Simulation summary

Ta on Al's site in α-Al2O3 (space group R-3c) (net spin 1 μB at charge -3 and 0 μB at charge -4, in a metastable form at charge -3) was studied in HISS (remark: one charge is never the lowest (negative U); an unsure charge correction; such values missed their lab check), where its relaxation energy (charge -3, from the geometry of charge -4) equals 1.22 eV, its Huang Rhys factor (charge -3, from the geometry of charge -4) equals 22, its effective phonon energy (charge -3, along the -3/-4 configuration coordinate) equals 45 meV, its relaxation energy (charge -4, from the geometry of charge -3) equals 1.23 eV, its Huang Rhys factor (charge -4, from the geometry of charge -3) equals 22 and its effective phonon energy (charge -4, along the -3/-4 configuration coordinate) equals 45 meV.
Within PBEsol on HSE06 geometries, the Y–H complex (Y(Hf)–H(i)) in monoclinic HfO2 (space group P2_1/c, #14) (charge +1, spin 1/2, about C1 symmetry, nucleus: Y with 7 O at 2.16 to 2.39 Å, part of the defect, 2.39 Å from the atom with the most spin) is found to have a net spin on the atom (in its Voronoi cell) of -0.003 electrons.
Within DD-PBE0 on HSE06 geometries, a Co substitutional on Al (Co(Al)) in AlN (charge 0, spin 2, about Cs symmetry, nucleus: Al with 4 N at 1.89 to 1.90 Å, 3.11 Å from the atom with the most spin, mean of 2 alike) is found to have a net spin on the atom (in its Voronoi cell) of 0.011 electrons.
Within r²SCAN, an O atom (bonded to 2 Ga and 2 Zn; 3.93 Å from the defect) at an O vacancy (charge 0; the missing O was bonded to 1 Ga and 2 Zn; nearest metals Zn at 1.3 Å, Ga at 1.6 Å, Zn at 1.7 Å, Zn at 3.4 Å and Ga at 3.5 Å) in a-GaZnO (Ga:Zn = 1:2) (remark: such values missed their lab check; a learned potential made the glass) is found to have a quadrupole coupling C_Q of ¹⁷O of -4.03 MHz and a field-gradient asymmetry η of 0.76.
Within ωB97X-D3(BJ), the complex of AlH(CH3)F with SiF3CH3 formed when AlH(CH3)2 and SiF4 exchange ligands in the gas phase (multiplicity = 1) is found to have a Al-C distance (bond that the reaction breaks) of 3.94 Å, a Al-C Mayer bond order (bond that the reaction breaks) of 0.00, a Si-F distance (bond that the reaction breaks) of 2.94 Å, a Si-F Mayer bond order (bond that the reaction breaks) of 0.05, a Al-F distance (bond that the reaction forms) of 1.69 Å and a Al-F Mayer bond order (bond that the reaction forms) of 0.93.
an extra N atom in amorphous Ru70Ta30 (in one cell, at the highest saddle of the easiest endless path, with nearby atoms Ru 1.94, Ru 2.00, Ru 2.00, Ta 2.27, Ta 2.46, Ta 2.60 Å away) was studied in r²SCAN (remark: a learned potential made the glass), where its Bader charge of N equals -1.19 e, its rough partial volume of N equals 5.4 Å³ and its largest displacement of a host atom (one of Ru) equals 0.55 Å.
Within BEEF-vdW on rev-vdW-DF2 geometries, an ordered monolayer of the aminosilane C8H21NSi (O-H* + R-SiMe2(NMe2) → O-SiMe2R* + HNMe2, R = butyl) on Si(111), with one OH on each top Si atom (areal density 3.13 nm⁻², 2-molecule supercell) (remark: this kind of calculation missed its lab check; such changes were mostly too negative) is found to have a change in work function on coating (the step in the vacuum level, with no band bending) of -0.41 eV.
A C atom (in a molecule with no bond to the surface; bonded to 2 H, C and P; one of 3 alike) of intact adsorbed PEt3 on SiO2(101) (α-cristobalite, single SiOH: 4.9 nm⁻²) (surface concentration Γ = 0.61 nm⁻²) was studied in HSE06 ΔSCF on r2SCAN+rVV10 geometries (remark: not checked against measurements), where its core-level C 1s binding-energy shift (relative to C bonded to 2 H, C and P in gaseous PEt3) equals 0.17 eV.
A surface Zn atom (bonded to 3 O, and to Cl of the adsorbate; 1.3 Å below the adsorbate-free surface's top heavy atom) beside intact adsorbed AlCl3 on hydroxyl-covered wurtzite-type ZnO(0001) bearing 5.6 bridge-bonded OH groups per square nanometer (surface concentration Γ = 0.92 nm⁻²) was studied in r2SCAN on r2SCAN+rVV10 geometries (remark: the slab has an unscreened polarization field; partly dissociated, with a bond stretched by over 18%; at best metastable, as a reacted form is lower; a bond of the surface opens), where its Bader charge of Zn (ground state) equals 1.25 e and its Bader charge of Zn (with the core hole, counting its charge) equals 1.82 e.
Within optB88-vdW//rev-vdW-DF2, the loss of one H atom from adsorbed CHCCCHCHO to the Rh(100) surface, leaving CHCCCHCO* and H* (remark: the same calculation in rev-vdW-DF2 missed its lab check) is found to have an activation barrier from the adsorbed reactant of 0.48 eV.
A Rh substitutional on Ga (Rh(Ga)) in GaN (charge +2, atom: Rh with 4 N at 1.92 to 1.95 Å, part of the defect) was studied in r2SCAN ΔSCF (remark: such values missed their lab check, which had only other elements; less sure, as charge may have moved towards the hole), where its core-level Rh 3d binding-energy shift (relative to interstitial Rh at charge -1) equals 5.84 eV and its final-state (screening) part of the Rh 3d shift (relative to interstitial Rh at charge -1) equals -0.48 eV.
Within r²SCAN, the Al–H complex (Al(Zr)–H(i)) in HfZrO4 (space group Pc, #7) (overall spin moment 1 μB when the defect charge is -1, 0 μB when it is -2, metastable arrangement when it is -2) (remark: one charge is never the lowest (negative U); one charge would lose its carrier to a band) is found to have a mass-weighted displacement ΔQ between the charge states (-1/-2) of 2.21 amu^½ Å and a largest displacement of an atom between the charge states (-1/-2) of 0.13 Å.